Computed values

formula  space group  functional  mean density of states in a window of roughly ±0.2 eV centred on E_F [states/eV per atom]  average v_F [10⁵ m/s]
tetragonal ZrTiZn  #107  LDA  1.160  2.803